a collision-limit estimate on CCSD(T)//PBE0-D3(BJ) run on gas-phase reaction AsH2(SiMe3) → AsH2 + SiMe3 (remark: not checked against measurements) finished: log10 of an upper bound on the high-pressure rate constant in s⁻¹ at 200 °C = -13.9, log10 of an upper bound on the high-pressure rate constant in s⁻¹ at 300 °C = -8.3, log10 of an upper bound on the high-pressure rate constant in s⁻¹ at 400 °C = -4.5
r2SCAN run on low-density amorphous structure of InGaZnO₄ at 4.75 grams per cubic centimetre, O atom (neighbours Ga at 1.88 Å (which has 3 O), Zn at 2.08 Å (4 O), In at 2.18 Å (5 O), In at 2.48 Å (6 O); 2.57 Å from the defect) at an O vacancy holding one H (charge +1; as H on metal; the missing O was bonded to 2 Ga and 1 Zn; nearest metals Ga at 1.7 Å, Ga at 1.9 Å, Zn at 2.3 Å, Ga at 3.6 Å and In at 3.8 Å) (remark: not checked against measurements; a learned potential made the glass; without the cell's charged background, about 0.2 eV higher per unit of positive charge; with the core hole its sign may differ) finished: ΔEB(O 1s, initial state) with respect to the pristine-film O average = 0.78 eV, O 1s binding energy shift without final-state effects, relative to the same atom in the absence of the defect = 0.98 eV
HSE06 run on hydrogen interstitial close to the amorphous Al₂O₃/amorphous InGaZn₄O₇ interface, z = 1.2 Å into a-InGaZn₄O₇ (z = 0 at interface 1), nearest bonded atoms 1 O at q = +1 and 1 In at q = -1 (remark: one site in one model; one charge is only metastable; the glass itself may hold the carrier; its depth differs with its charge; this method missed its lab check) finished: (+1/-1) charge transition level above the a-InGaZn₄O₇ VBM = 3.42 eV, CTL (+1/-1) depth below the a-InGaZn₄O₇ CBM = -0.94 eV, (+1/-1) charge transition level above the a-Al₂O₃ VBM = 3.23 eV, CTL (+1/-1) depth below the a-Al₂O₃ CBM = 2.20 eV
transition-state theory on HSE06-D3(BJ)//r2SCAN+rVV10 run on a-Ta₂O₅ with an OH site density of 4.7 sites/nm², reaction [C2H3O2]H* + Hf(NMe2)4 → [C2H3O2]Hf(NMe2)3* + HNMe2 (Hf(NMe2)4 = tetrakis(dimethylamido)hafnium) at a full inhibitor layer of acetic acid (bound by AcOH + OH* → C2H3O2* + H2O; 3.9 per nm²), less one molecule per cell,, 10 Pa gas pressure, 1.27 nm² cell (remark: not checked against measurements; one patch of a glass that a learned potential made; the slab has a lower form; with estimated vibrations) finished: log10 of the rate constant from the adsorbed state in s⁻¹ at 250 °C = 10.1
r2SCAN run on α-quartz germanium dioxide (space group P3₁21), F interstitial (remark: the guest may have taken a host atom's site) finished: QTAIM charge of the F atom with the defect in the +2 charge state = -0.74 e
rev-vdW-DF2 run on Hf(NH₂)I₄(ad) → Hf(HI)(NH)I₃(ad) on HfN(100) (Hf/N-terminated) (remark: the program warned about an electronic state) finished: transition-state N–H bond length for the bond being broken = 2.39 Å, I···H distance in the TS geometry (bond making) = 1.64 Å, abs(ν_imag) at the TS, rigid slab = 263 cm^-1, Q_ads^TS (Bader, net) = -1.06 e, zero-point energy contribution to the forward activation barrier = -0.20 eV
r2SCAN+rVV10 run on SiO₂ (amorphous, 4.1 surface OH per nm²), O atom (bonded to O and Si of the surface) of adsorbed atomic O, surface coverage 0.69 nm⁻² (remark: one small patch, and a learned potential made the glass; the surface is metastable, as it has a lower form; a bond of the surface opens) finished: length of the O–O bond to the surface = 1.47 Å, bond length between adsorbate O and surface Si = 1.68 Å, vertical position with respect to the top non-H surface atom prior to adsorption = -2.0 Å
optB86b-vdW run on a parallel bilayer of InSe in AbbA BccB stacking, under a vertical pressure of 0.5 GPa, sites lettered from the bottom, anions in capitals (remark: not checked against measurements; sensitive to the choice of valence shells) finished: interlayer distance between facing atomic planes = 2.919 Å
r2SCAN+rVV10//rev-vdW-DF2 run on H-transfer step from adsorbed CH₂CHCCHCHCHC to the Rh(111) surface, CH₂CHCCHCHCHC* → CHCHCCHCHCHC* + H* (remark: not checked against measurements; the slab's lower magnetic state isn't used) finished: reaction energy for separately adsorbed reactants and products = -0.20 eV
PBEsol run on β-Si₃N₄(0001) functionalized with NH₂ at 6.0/nm² and NH at 6.0/nm², band of the scissor of NH2 bonded to Si (2 modes per cell) at the reacting site before the step N-H* + SiMe3Cl → N-SiMe3* + HCl, cell area 1.5 nm² (remark: such values missed their lab check in r2SCAN+rVV10) finished: harmonic vibrational frequency (intensity-weighted average) = 1441 cm^-1
r2SCAN+rVV10//PBE0-D3(BJ) run on the gas-phase reaction SiI3OC(CH3)(CHC(CH3)(O)) → CH3C(O)CHCCH2 + SiI3OH (remark: not checked against measurements) finished: heat of reaction, ΔH, at 298 K = 147.7 kJ mol⁻¹
PBEsol run on Ta diffusion in bulk hcp Ru (remark: the same calculation in r2SCAN missed its lab check) finished: substitutional Ta energy relative to the most stable Ta site there = 0.00 eV, excess energy of the Ta_Ru–V_Ru defect complex over the most favorable Ta state there = 2.92 eV
transition-state theory on r2SCAN+rVV10 run on non-crystalline Ta₃N₅, reaction Ta-N + H2O → Ta-OH + H-N of one molecule with one Ta-N bond, local geometry of one bond selected for a low transition state: length 2.06 Å, Ta–N–Ta angles involving it 103° and 119°, 6 N nearest neighbours at the attacked Ta, 3 Ta at the leaving N (remark: not checked against measurements; a learned potential made the glass; other bonds change too; may be several orders of magnitude too high; the search is unsure in glasses with a metal; includes the molecule's move from another atom, where it may react more easily; the attacked bond doesn't fully break; no tunnelling or back reaction) finished: base-10 logarithm of the unimolecular rate constant in s⁻¹ for reaction of the pre-reactive complex at 25 °C = 8.8
PBEsol run on germanium-alloyed rutile TiO₂ containing 1 Ge in place of Ti per 8 formula units, coherent (101) epitaxy on MoO₂, film symmetry P1, undistorted rutile basis, one domain at 0 K with the strain frozen (remark: the same calculation in r2SCAN+rVV10 missed its lab check; the cell is polar, so this may be a frozen ferroelectric's response; undoped rutile TiO2 comes out much too soft) finished: orientationally averaged static dielectric constant = 96.2, static dielectric constant εs normal to the film plane = 93.8, εa(0) = 81.8, total (electronic + ionic) dielectric constant along b = 85.3, c-axis static dielectric constant = 122
PBEsol on HSE06 geometries run on wurtzite aluminum nitride (space group P6₃mc), Al vacancy neighboring a C substitutional on N, charge -1, spin 1/2, about Cs symmetry, nucleus: N with 4 Al at 1.88 to 1.90 Å, 2.91 Å from the atom with the most spin, mean of 2 alike (remark: this charge is never the stable one) finished: ¹⁴N Fermi contact hyperfine constant = 2.23 MHz, ¹⁴N anisotropic hyperfine constant b (A∥ = a + 2b) = 2.30 MHz, ¹⁴N quadrupole coupling constant e²qQ/h = -0.05 MHz, N↑ − N↓ in the atom's Voronoi cell = 0.041 electrons
transition-state theory on r2SCAN+rVV10 with rev-vdW-DF2's prefactor run on a single Co adatom on bare tetragonal W2N(001), of the β-Mo2N type (remark: this method missed its lab check on barriers; the adatom is metastable, as it's lower once it enters or rearranges the surface; the slab's magnetism may be an artefact; the surface is metastable, as it has a lower form) finished: rate constant k_hop(25 °C) per path, easiest direction = 0.0011 s⁻¹, rate constant k_hop(100 °C) per path, easiest direction = 1.4 s⁻¹, rate constant k_hop(250 °C) per path, easiest direction = 5000 s⁻¹, rate constant k_hop(400 °C) per path, easiest direction = 470000 s⁻¹
HSE06 run on 3R-molybdenum disulfide, Al substitutional on Mo (remark: the carriers may be the host's own; not checked against measurements) finished: (0/−) defect level above the top of the valence band = 0.25 eV, (0/−) defect level below the bottom of the conduction band = 1.09 eV, (−/2−) defect level above the top of the valence band = 0.72 eV, (−/2−) defect level below the bottom of the conduction band = 0.61 eV
scalar-relativistic PBE0 run on Ne–Mn pair (neutral atoms, isolated), lowest-energy electronic solution found, head-on encounter, energy as ECM (remark: not checked against measurements) finished: r_min(E = 1 eV) = 1.990 Å, r_min(E = 3 eV) = 1.645 Å, r_min(E = 10 eV) = 1.354 Å, r_min(E = 30 eV) = 1.099 Å, r_min(E = 100 eV) = 0.818 Å, r_min(E = 300 eV) = 0.587 Å
RPBE run on diffusion of the Al vacancy along the coincidence interface of Al3Sc(111) with Ti-terminated TiN(111), 1:4 lattice match, 0° rotation, strains of -3.4% and -3.4% in TiN (remark: the same calculation in r2SCAN missed its lab check; an idealized interface) finished: defect segregation energy, E_seg, from the Al₃Sc bulk to the boundary (negative for attraction) = 0.16 eV
r2SCAN+rVV10//rev-vdW-DF2 run on SiF* + H* → HF* + Si* step on the Si-terminated (101̄2) facet of NbSi₂ (remark: not checked against measurements) finished: reaction energy for separately adsorbed reactants and products = 1.98 eV
r2SCAN on r2SCAN+rVV10 geometries run on Mg in place of Al at the 180° domain wall on (11-20) in wurtzite AlN, the armchair inversion boundary, charge -1, one defect per 107 Å² of wall, wall moving held flat (remark: not checked against measurements; uncorrected for its images' field, which can attract the wall) finished: activation energy for the domain wall to step through the defect (easier direction) = 1.944 eV, energy barrier for the DW to step through the point defect, hard direction of motion = 1.944 eV, overall activation energy for the domain wall to cross the defect, easier direction = 2.095 eV, overall activation energy for the domain wall to cross the defect, harder direction = 2.095 eV
scalar-relativistic ωB97M-V run on Br–Zr pair (neutral atoms, isolated), lowest electronic state found, relative to the separated-atom limit (remark: not checked against measurements) finished: energy relative to the separated atoms at R = 0.7 Å = 678.1 eV, energy relative to the separated atoms at R = 0.8 Å = 422.0 eV, energy relative to the separated atoms at R = 0.9 Å = 274.1 eV, energy relative to the separated atoms at R = 1 Å = 181.2 eV, energy relative to the separated atoms at R = 1.1 Å = 121.2 eV, energy relative to the separated atoms at R = 1.2 Å = 81.55 eV
HSE06 + Boltzmann transport with a constant mean free path run on β-TiCu₄, crystal structure from r2SCAN, cell edges b, a, c in order of increasing length (remark: the same calculation in r2SCAN missed its lab check; a component's sign depends on the scattering that is assumed) finished: weak-field ordinary Hall coefficient at 295 K with the magnetic field along the a axis = -1.87 ×10⁻¹⁰ m³/C, ordinary low-field Hall coefficient RH for B ∥ b at 295 K (negative for electrons) = 1.31 ×10⁻¹⁰ m³/C, 295 K low-field ordinary Hall coefficient (B along c, electrons negative, holes positive) = 1.64 ×10⁻¹⁰ m³/C, direction-averaged ordinary low-field Hall coefficient RH at 295 K (negative for electrons) = 0.359 ×10⁻¹⁰ m³/C
HSE06+D3(BJ) run on an O dangling bond (backed by three Hf) near the interface of amorphous HfO2 on monolayer MoS2, 1.5 Å into the amorphous HfO2 from interface 2 (remark: one site in one model; a metastable level; this method missed its lab check) finished: vertical level above valence band of monolayer MoS2 (charge 0 to -1) = 2.08 eV, E(q = -1, geometry of q = 0) − E(q = -1, relaxed geometry) = 1.71 eV, offset ΔQ of the potential energy minima in the configuration coordinate diagram, 0/-1 = 5.2 amu^½ Å
r2SCAN run on 4H-silicon carbide, Be substitutional on Si, ground-state configuration in each charge state (remark: not checked against measurements) finished: lowest principal value of the force dipole tensor at defect charge q = -1, Fermi level at the top of the valence band (positive when it dilates the crystal) = -3.8 eV, middle principal elastic dipole moment at charge -1, Fermi level at VBM (sign convention: positive expands the crystal) = -0.8 eV, P1 in the -1 charge state for EF = Ev (elastic dipole principal values ordered P1 ≥ P2 ≥ P3, positive for dilatation of the crystal) = 3.4 eV
r2SCAN+rVV10 run on α-PbO₂-type TiO₂ with 2 Bi substituted for Ti and 1 O vacancy per 16 formula units, most stable of the configurations tested, unstressed, P1 space group (remark: not checked against measurements; the α-PbO2-type cell is partly reconstructed; the α-PbO2-type cell's phonons weren't tested) finished: min. lattice const. = 4.619 Å, intermediate lattice parameter = 4.939 Å, longest lattice parameter = 5.563 Å, volume per f.u. = 31.73 Å^3, largest atomic shift from an ideal position = 0.35 Å
HSE06 on r2SCAN+rVV10 geometries run on polar orthorhombic (Pca21) ZrO2 with Cd on 6.25% of the cation sites and compensating vacancies on 3.12% of the O sites, stress-free, one quasi-random Zr30Cd2O62 cell, lowest unconstrained path found for polarization reversal in 32 formula units (remark: not checked against measurements) finished: activation barrier for ferroelectric switching = 36.2 meV per formula unit
PBEsol on rescaled r2SCAN geometries run on PtAl (space group P2₁3), free-standing (100) slab, 0.98 nm thick,, 8 atomic layers, both surfaces Al/Pt-terminated and cleaved 0.92 Å above the next Al/Pt layer (remark: this method missed its lab check on elements' work functions) finished: work function Φ = 4.58 eV
r2SCAN+rVV10 run on single Cu adatom on a free-standing pristine 1H-MoSe₂ monolayer, at the site where it adsorbs (remark: this method missed its lab check) finished: magnitude of z relative to the sheet midplane = 2.87 Å
ωB97X-D3(BJ) run on an intermediate of the gas-phase ligand exchange ZnCl2 + AlH(CH3)2 → ZnHCl + Al(CH3)2Cl, singlet, with both the old and the new bonds finished: Al–Cl distance (bond formed in the reaction) = 2.28 Å, Mayer bond order of the new Al–Cl bond made by the reaction = 0.61
PBEsol (partly with r2SCAN force constants) + T-matrix and Boltzmann transport run on diamond cubic Si (space group Fd-3m), Cr on Si's site, neutral, 2 unpaired electrons, 1e20 defects/cm³ (remark: the same calculation in r2SCAN missed its lab check; leaves out scattering by the defect's spin or reorientation; from a small supercell, whose images affect the defect strongly) finished: phonon heat conductivity at a temperature of 200 K = 103 W/(m·K), phonon heat conductivity at a temperature of 400 K = 53.4 W/(m·K), phonon heat conductivity at a temperature of 600 K = 36.8 W/(m·K)
CCSD(T)//ωB97X-D3(BJ) run on electron-induced heterolytic cleavage of gas-phase NbBr into the Nb cation and the Br anion (remark: not checked against measurements; an atom's spin-orbit lowering may be too small) finished: 0 K thermochemical threshold energy = 7.39 eV